Simulation summary

formula & symmetry & method & remark & result \\
\hline
Tl2Ta3HS6 & #193 & hybrid DFT (HSE06) & - & calculated bandgap 0.00 eV \\
Zr2Se3 & #12 & DFT (r2SCAN) & - & bulk modulus B0 71 GPa \\
Ni3Ga3Ge2 & #160 & DFT (r2SCAN) & - & modulus of elasticity in shear 59 GPa \\
Co2Zn2N & #123 & DFT-PBEsol & the magnetic order is undecided & highest magnetic moment on any atom 0.55 μB; saturation magnetization 0.00 T; absolute DOS spin polarization at EF 0.00 %; energy gain of the FM state over the most stable alternative spin configuration -3 meV per magnetic atom \\